- cubic SnCu₄Ca (F4̄3m, cubic): GGA-PBEsol E_f -0.22 eV atom⁻¹